DFT results

Calculations on the bimolecular surface reaction of Al(CH3)3 and MoO2Cl2 adsorbates to Al(CH3)3Cl and MoO2Cl adsorbates on the (321) face of molybdenum with r2SCAN+rVV10//rev-vdW-DF2 (remark: this method puts whole depositions too far uphill) yield a reaction energy (each species adsorbed separately) of 0.79 eV.
With r2SCAN+rVV10//rev-vdW-DF2, we obtain for the reaction C2* → 2 C* on Ir(111) (remark: not checked against measurements) a reaction energy (each species adsorbed separately) of -1.07 eV.